Calculated properties

substrate-free ZrO2 film 6 cation layers thick, cut parallel to the (101) plane of the tetragonal P42/nmc crystal, indexed on a 3.6 × 3.6 × 5.2 Å cell, 1×2 cell, bare, doped with 1 Si for Zr per 91 Å² cell, dopants in the second cation layer; one-shot HSE06 on r2SCAN+rVV10 orbitals and geometries (remark: the same calculation in r2SCAN+rVV10 missed its lab check); ΔE_seg of Si from the film centre (favourable if < 0): -0.333 eV per Si